{"formula": "(001)-oriented orthorhombic Cu2LiKCl4 surface", "sg": "I222", "case": "16.0 Å film", "xc": "r²SCAN", "IP [eV]": 5.33}
{"formula": "(100)-oriented monoclinic Ga2Ag2SSe3 surface", "sg": "C2", "case": "5.4 Å film", "xc": "r²SCAN+D3(BJ)", "IP [eV]": 6.22}
{"formula": "trigonal RhPCl2", "sg": "P3m1", "case": "two-dimensional (2D) nanosheet, 2 layers", "xc": "optB86b-vdW", "remark": "doubtful", "IP [eV]": 7.06}
{"formula": "Cd6S5Te", "sg": "C2", "case": "(100) surface, 18.9 Å film", "xc": "GGA-PBEsol", "IP [eV]": 5.69}